Computed values

| Crystal | Space group | Case | Functional | Result |
|---|---|---|---|---|
| C6H8B2Te4 | P-1 | at 2 GPa | rVV10 | atomic volume 14.2 Å³ per atom |
| Y2CoPt | P4/mmm | same cell size and shape as Y2CoNi | r2SCAN | net magnetization 0.18 μ_B/atom |
| Ca5Bi2O2 | P4/mmm | +2.4% biaxial strain in the (001) plane | PBEsol | 50th-percentile optical transition energy 3.433 eV; elastic strain energy 9.955 meV per atom; avg. in-plane stress (+ = tension) 2.837 GPa |
| MgLaNi2Sb2 | P-3m1 | - | WC | calculated energy band gap 0.00 eV |
| CTe2 | Cmce | P = 4 GPa | HISS | D(E) averaged from about 0.2 eV below to about 0.2 eV above EF 0.092 states/eV per atom |
| BaCoZnAl | R3m | +4.5% biaxial strain parallel to (11-20) | TPSS | D(E) averaged from about 0.2 eV below to about 0.2 eV above EF 0.840 states/eV per atom; average Fermi velocity 3.057 10⁵ m/s |
| CaCu4P2 | R-3m | - | vdW-DF3-opt2 | atomic volume 14.6 Å³ per atom |
| ordered Mg0.125Zn0.875O | P3m1 | - | r2SCAN | formation energy from the elements -1.82 eV per atom |